With MACE-MPA-0 (machine-learned potential), we obtain for MnCdO₂ in R3̄m (+1.5% biaxial strain in the (0001) plane) (remark: not the ground state) a mean atomic volume of 13 Å³/atom.